Computed values

Task: estimate the r²SCAN result for Ti4FeIr (P4/mmm).
Answer: Drude plasma frequency 3.70 eV, v_F,rms 3.34 ×10⁵ m/s, ρλ 12.4 ×10⁻¹⁶ Ω m², lowest plasma frequency ω_p 2.75 eV, maximum plasma energy ħω_p 4.09 eV and resistivity scaling figure of merit ρλ for the best axis 10.1 ×10⁻¹⁶ Ω m²

Task: estimate the r²SCAN result for VRu5Ga4 (P4/mmm, #123).
Answer: Drude plasma frequency 5.14 eV, v_F,rms 4.71 ×10⁵ m/s, ρλ 10.9 ×10⁻¹⁶ Ω m², lowest plasma frequency ω_p 2.76 eV, maximum plasma energy ħω_p 5.98 eV and resistivity scaling figure of merit ρλ for the best axis 8.16 ×10⁻¹⁶ Ω m²

Q: What does r²SCAN give for CaZnSi (P63/mmc)?
A: The Drude plasma frequency is 2.72 eV, the v_F,rms is 4.72 ×10⁵ m/s, the ρλ is 34.1 ×10⁻¹⁶ Ω m², the lowest plasma frequency ω_p is 2.33 eV, the maximum plasma energy ħω_p is 2.90 eV and the resistivity scaling figure of merit ρλ for the best axis is 32.3 ×10⁻¹⁶ Ω m².

Q: What does r²SCAN give for ScHfPt4Al2 (P-6m2, #187)?
A: The Drude plasma frequency is 4.51 eV, the v_F,rms is 4.94 ×10⁵ m/s, the ρλ is 13.6 ×10⁻¹⁶ Ω m², the lowest plasma frequency ω_p is 3.08 eV, the maximum plasma energy ħω_p is 5.08 eV and the resistivity scaling figure of merit ρλ for the best axis is 10.8 ×10⁻¹⁶ Ω m².

Task: estimate the r²SCAN result for La2Pt6AlSi (Pmmn).
Answer: Drude plasma frequency 3.33 eV, v_F,rms 4.30 ×10⁵ m/s, ρλ 20.7 ×10⁻¹⁶ Ω m², lowest plasma frequency ω_p 2.80 eV, maximum plasma energy ħω_p 3.71 eV and resistivity scaling figure of merit ρλ for the best axis 16.4 ×10⁻¹⁶ Ω m²

Q: What does r²SCAN give for Sr2FeIr2 (Immm, #71)?
A: The Drude plasma frequency is 2.88 eV, the v_F,rms is 3.84 ×10⁵ m/s, the ρλ is 26.3 ×10⁻¹⁶ Ω m², the lowest plasma frequency ω_p is 1.83 eV, the maximum plasma energy ħω_p is 3.68 eV and the resistivity scaling figure of merit ρλ for the best axis is 16.3 ×10⁻¹⁶ Ω m².

Task: estimate the r²SCAN result for AgCuAsS4 (I-4, #82).
Answer: Drude plasma frequency 1.45 eV, v_F,rms 1.75 ×10⁵ m/s, ρλ 45.6 ×10⁻¹⁶ Ω m², lowest plasma frequency ω_p 1.23 eV, maximum plasma energy ħω_p 1.55 eV and resistivity scaling figure of merit ρλ for the best axis 41.2 ×10⁻¹⁶ Ω m²

Task: estimate the r²SCAN result for Sr3Mg2Zn4 (C2/m, #12).
Answer: Drude plasma frequency 3.37 eV, v_F,rms 4.23 ×10⁵ m/s, ρλ 20.5 ×10⁻¹⁶ Ω m², lowest plasma frequency ω_p 2.38 eV, maximum plasma energy ħω_p 4.23 eV and resistivity scaling figure of merit ρλ for the best axis 13.9 ×10⁻¹⁶ Ω m²